Calculated properties

| crystal | space group | method | mean atomic volume [Å^3/atom] |
|---|---|---|---|
| In₃AlAsP₃ | Pmm2, no. 25 | r²SCAN+SOC | 24.9 |
| AlTaW₄ | Cmmm, no. 65 | PET-OMAD-S (machine-learned potential) | 15.8 |
| Lu3Se2SF3 | R32 | optPBE-vdW | 17.4 |
| Hg₂GeSnBi₄ | I4̄, no. 82 | r²SCAN+SOC | 37.2 |